Calculated properties

In-substituted rutile TiO2 (24-f.u. supercell, 2 In_Ti, 1 oxygen vacancy), minimum-energy configuration among those examined, symmetry P1, at zero applied stress / r2SCAN+rVV10 (remark: not checked against measurements; the rutile cell can't hold a distortion that may lower it) / mean bond distance around Ti: 1.941 Å / shortest Ti–ligand distance: 1.757 Å / effective co-ordination number of titanium: 5.6 / maximum displacement of titanium atoms from their ideal sites: 0.37 Å / mean bond distance around In: 2.133 Å / shortest In–ligand distance: 2.116 Å